Computed values

Q: What does r2SCANh give for Heusler Ni2HfAl (space group Fm-3m, #225)?
A: The unit-cell edge length a is 6.033 angstrom.
Measurements on it find a = 6.081 Å (Cu2MnAl type).